Simulation summary

| Crystal | Space group | Case | Functional | Remark | Energy of cleavage [J/m^2] |
|---|---|---|---|---|---|
| CaCdBr₄ | P2/m, #10 | nanosheet, 3 ML | PET-OMat-S+D3(BJ) (machine-learned potential) | - | 0.20 |
| In₂TeSe | R3m, #160 | nanosheet, 1-layer slab | PBE+D3(BJ) | - | 0.32 |
| 4H-SnS2 | P63mc | sheet, 1 layer | PBE+D3(BJ) | - | 0.32 |
| 6R-TaS2 | R3m | sheet, 3 layers | PBE+D3(BJ) | - | 0.71 |
| Sb₂Te₃ | R3̄m, #166 | nanosheet, 3 ML | DFT (LDA) | - | 0.41 |
| TiSSe | P63mc | sheet, 4 layers | optB88-vdW | - | 0.38 |
| Sc₂Te₃ | R3̄m, #166 | nanosheet, 1-layer slab | PBE+D3(BJ) | - | 0.44 |
| TaReS₄ | Pm, #6 | nanosheet, 1-layer slab | PBE+D3(BJ) | - | 0.54 |
| WMoS₂Te₂ | Cm, #8 | nanosheet, 1-layer slab | r2SCAN+D3(BJ) | - | 0.40 |
| ZrPI | P3m1 | sheet, 4 layers | PBE+D3(BJ) | - | 0.67 |
| ZrTi2SnS8 | P2 | sheet, 2 layers | rev-vdW-DF2 | doubtful: the cells may differ in a second way, such as a distortion that only some of them made, so their differences needn't come from the stated change | 0.34 |
| SnSTe | P3m1, #156 | nanosheet, 1-layer slab | r2SCAN+D3(BJ) | - | 0.32 |
| BN | P6̄m2, #187 | nanosheet, 5 ML | DFT (LDA) | - | 0.16 |
| MoSTe | R3m, #160 | nanosheet, 2 ML | DFT (LDA) | - | 0.39 |
| WMo₂S₆ | Cm, #8 | nanosheet, 2 ML | PBE+D3(BJ) | - | 0.56 |
| CoPd₅I₂ | I4/mmm, #139 | nanosheet, 2 ML | rVV10 | - | 0.53 |
| Bi4SSe3Te2 | C2/m | sheet, 2 layers | PBE+D4 | - | 0.38 |
| Sn₃S₂Se₄ | Cm, #8 | nanosheet, 1-layer slab | PBE+D3(BJ) | - | 0.35 |
| ZrTaS₂Se₂ | Pm, #6 | nanosheet, 3 ML | r2SCAN+D3(BJ) | - | 0.44 |
| CdZnCl2Br2 | Cm | sheet, 2 layers | DFT (LDA) | - | 0.13 |
| 2H-WTe₂ | P6₃/mmc, #194 | nanosheet, 1-layer slab | optB88-vdW | - | 0.39 |
| ZrSnS₄ | P2/m, #10 | nanosheet, 3 ML | PET-MAD-S 1.6+D3(BJ) (machine-learned potential) | - | 0.34 |
| Bi3SbTe6 | Cm | sheet, 2 layers | PET-MAD-S 1.6+D3(BJ) (machine-learned potential) | - | 0.33 |
| AuScSSe | P3m1, #156 | nanosheet, 3 ML | PET-MAD-S 1.6+D3(BJ) (machine-learned potential) | - | 0.43 |